Simulation summary

(101) surface of α-cristobalite SiO2 with a single-silanol density of 4.9 nm⁻², etch step (*O)3Zr(OH) + HCl(g) → (*O)3ZrCl + H2O(g) (HCl replacing OH; Zr in place of the reacting Si atom), periodic slab with a lateral area of 1.63 nm² / r2SCAN+rVV10 (remark: not checked against measurements) / reaction energy (from the separated reactants to the separated products) -0.39 eV / reaction energy (from the separated reactants to the adsorbed products, before desorption) -1.01 eV / desorption energy of the gaseous product 0.62 eV
bare Mo(110), reaction NMe2* + H* → HNMe2 (ligand's removal by adsorbed hydrogen; following HNMe2 → NMe2* + H*), 1.12 nm² cell / r2SCAN+rVV10 (remark: not checked against measurements) / reaction energy (to the separated products) 2.31 eV / reaction energy (to the adsorbed products, before desorption) 0.86 eV / desorption energy of the gaseous product 1.44 eV